DFT results

Crystal; Space group; Method; Formation energy per atom [eV/atom]
ThUGaAl3; R3m; DFT-PBE; -0.25
NaLuTiO4; P-421m; r²SCAN+rVV10; -3.29
RbLuSe2; P63mc; r²SCAN+rVV10; -1.96
Rh2GeSb; P21/c; DFT (r2SCAN); -0.57
YWO4Br; C2/m; DFT (r2SCAN); -2.74
half-Heusler ZrRuSb; -; r²SCAN+rVV10; -0.65
YAl(BO3)2; R-3; DFT (LDA); -3.26
LaCe; P4/nmm; DFT-PBE; 0.04
BaSm2PdO5; P4/mbm; DFT (r2SCAN); -2.92
CaYPd6; P4/mmm; DFT (r2SCAN); -0.70
BaPdTeO6; P312; r²SCAN+rVV10; -1.56
RbTa2AsS2; P63/mmc; r²SCAN+rVV10; -1.07